First-principles data

RbTlSe [Pnma] by r2SCAN+rVV10 -> shear modulus G 8 GPa, elastic modulus (E) 20 GPa